r2SCAN+rVV10 predicts that Fm-3m ZrN(100) on Pnma YCuS2(100) (remark: this method failed a lab check: work of separation) has a work of separation of 0.80 J/m².
r²SCAN predicts that Cu as an interstitial at the interface of In0.5Ga0.5P on GaAs(001) (1.56×10¹⁴ per cm²) has an energy change on moving from the main interface site to an interstitial site in the interior of GaAs of 0.22 eV, an energy difference, interfacial interstitial minus principal interface site of 0.00 eV and an energy change on moving from the main interface site to an interstitial site in the interior of In0.5Ga0.5P of -0.02 eV.
r²SCAN gives amorphous alumina covered by crystalline chromium, interfacial oxygen 2 nm⁻² (remark: a learned potential made the glass; this method failed its lab check) an effective work function (EWF) of 4.243 eV.
r2SCAN+rVV10 with HSE06 band edges predicts that the tantalum dioxide (110) (P42/mnm)/KSmS2(0001) (R-3m) interface (remark: this method failed a lab check: a barrier's change between two metals on one substrate; 4f levels left out) has a barrier height ΦBn of 2.82 eV and a barrier height ΦBp of 0.28 eV.
r2SCAN+rVV10 predicts that Ir3Si(101) (I4/mcm) with a diiridium phosphide (100) (Fm-3m) overlayer has a work of separation of 4.89 J/m², a minimum interfacial distance of 2.45 Å and a Φ(Ir2P) − Φ(Ir3Si) of 0.12 eV.
r2SCAN+rVV10 gives copper scandium oxide (10-10) (P63/mmc) with a vanadium nitride (100) (Fm-3m) overlayer a minimum interfacial distance of 2.09 Å and an interfacial dipole energy of 0.02 eV.
r2SCAN+rVV10 with HSE06 band edges predicts that a LaOS(201) (Cmce)/zinc orthostannate (010) (Imma) [spinel (110)] heterostructure has a barrier height for holes going from LaOS to Zn2SnO4 of 1.95 eV and a barrier height for electrons going from Zn2SnO4 to LaOS of 1.65 eV.
r2SCAN+rVV10 gives cadmium selenide (110) (F-43m) with a TaRu(101) (P4/mmm) overlayer a minimum interfacial distance of 2.58 Å and an interfacial dipole energy of 0.23 eV.